DFT results

DFT-r2SCAN run on amorphous In-Ga-Zn oxide (In:Ga:Zn = 3:2:1), In atom (bonded to 6 O; 3.47 Å from the defect) at an O vacancy with one H 6.8 Å away (charge +1; as H on metal; the missing O was bonded to 2 In, 1 Ga and 1 Zn; the metals nearest to the vacant site are Zn at 1.9 Å, In at 1.9 Å, Ga at 2.3 Å, In at 2.5 Å and In at 3.4 Å) (remark: not checked against measurements; a learned potential made the glass; includes a lasting rearrangement of the glass; without the cell's charged background, about 0.2 eV higher per unit of positive charge; with the core hole its sign may differ) finished: In 1s BE shift (initial state only) vs. mean In BE of the defect-free film = -0.17 eV, initial-state contribution to the In 1s binding energy shift, referenced to the same atom with no defect present = -0.13 eV